Computed values

Q: What does PET-MAD-S 1.6 (machine-learned potential) give for Hf2TiAg (P4/mmm)?
A: The atomic volume is 20 Å³/atom.

Q: What does rVV10 give for HgHBr (P1, No. 1)?
A: The theoretical density is 6.051 g/cm³, the mean nearest-neighbour distance is 2.094 Å, the a-axis lattice constant is 4.082 Å, the cell parameter along the b axis is 4.086 Å, the cell length c is 10.69 Å and the mean distance between the bromine site and the 9 closest atoms is 3.200 Å.

Task: estimate the r²SCAN result for ordered BeAs₀.₅P₃.₅ (P1, No. 1).
Answer: transverse sound velocity vt of the polycrystalline aggregate 3.876 km s⁻¹ and ΘD (elastic) 488.5 K

Q: What does r²SCAN give for AgZn2Ga (R3m)?
A: The a-axis lattice constant is 2.919 Å, the cell length c is 25.75 Å, the theoretical density is 8.084 g/cm³ and the mean nearest-neighbour distance is 2.724 Å.

Task: estimate the HSE06 result for CsRbSe (F4̄3m, No. 216).
Answer: VRH Poisson's ratio 0.322, longitudinal sound velocity vl (polycrystalline) 2.489 km s⁻¹, transverse sound velocity vt of the polycrystalline aggregate 1.277 km s⁻¹ and ΘD (elastic) 117.8 K

Q: What does PBEsol give for half-Heusler titanium cobalt antimonide (F4̄3m, No. 216)?
A: The calculated band gap is 1.1 eV.

Task: estimate the r²SCAN result for Hf₂NbCN₂ (Imm2, No. 44).
Answer: formation energy from the elements -1.5 eV atom⁻¹

Q: What does PBEsol give for Ru₂O₃ (ruthenium(III) oxide) (C2/c, No. 15)?
A: The atomic volume is 10 Å³/atom.

Task: estimate the BEEF-vdW result for Ti₂Bi₅Se₁₂ (C2/m, No. 12).
Answer: mean density of states in a window of roughly ±0.4 eV centred on EF 0.412 states/eV per atom

Task: estimate the PBEsol result for ScTiCo₄ (F4̄3m, No. 216).
Answer: VRH Poisson's ratio 0.295, longitudinal sound velocity vl (polycrystalline) 6.699 km s⁻¹, transverse sound velocity vt of the polycrystalline aggregate 3.613 km s⁻¹ and ΘD (elastic) 521.1 K

Q: What does PBEsol give for ZrMo₂VSi₄ (Pmm2, No. 25)?
A: The lowest zone-center optical phonon frequency (negative if imaginary) is 76.08 cm^-1.

Q: What does PBEsol give for Ti₃Cu₄Ge₂ (P6̄2m, No. 189)?
A: The lowest zone-center optical phonon frequency (negative if imaginary) is 98.46 cm^-1.

Task: estimate the HSE06 result for BeZn₂STe₂ (P6₃mc, No. 186) (-3% biaxial strain in the (11-20) plane).
Answer: calculated band gap 1.4 eV

Q: What does HSE06 give for NaMoTl₂F₆ (Fm3̄m, No. 225) (remark: without LO-TO splitting)?
A: The top zone-centre optical mode is 526 cm^-1.

Task: estimate the r2SCAN+rVV10 result for AlBN2 (Pm) (-1% uniaxial strain along [100]).
Answer: E_strain 0.699 meV atom⁻¹ and uniaxial stress (tension positive) -2.406 GPa

Q: What does PBEsol give for CsKAg₂Te₂ (P3̄m1, No. 164)?
A: The incompressibility is 27 GPa.

Task: estimate the PET-MAD-S 1.6 (machine-learned potential) result for MgZnO2 (I41/amd) (-1.6% uniaxial strain along [001]).
Answer: atomic volume 9 Å³/atom

Q: What does optB88-vdW give for LuTe (lutetium monotelluride) (P4/nmm, No. 129)?
A: The calculated band gap is 0.0 eV.

Q: What does HSE06 give for Mg₅ZnO₆ (Amm2, No. 38)?
A: The calculated band gap is 3.9 eV.

Task: estimate the B1WC result for antiperovskite Ca3SnO (Pm-3m) (-0.75% biaxial strain in the (111) plane).
Answer: calculated band gap 0.6 eV

Q: What does B3LYP give for K2ZnGeCl6 (R3) (+3% biaxial strain in the (10-10) plane, other dimensions held)?
A: The lowest zone-center optical phonon frequency (negative if imaginary) is 35.80 cm^-1.

Task: estimate the HSE06 result for LaCuN (P42/mmc).
Answer: mean density of states in a window of roughly ±0.2 eV centred on EF 0.489 states/eV per atom

Task: estimate the HSE06 result for LaLuTa2O8 (C2).
Answer: atomic volume 13 Å³/atom

Task: estimate the r²SCAN result for ordered Al₀.₂₅In₀.₇₅Te (Pm3̄m, No. 221).
Answer: mean density of states in a window of roughly ±0.4 eV centred on EF 0.388 states/eV per atom, maximum zone-centre phonon frequency ω_max of the modelled cell 125.2 cm^-1 and formation energy referenced to the Fm3̄m phases of InTe and AlTe 27.44 meV atom⁻¹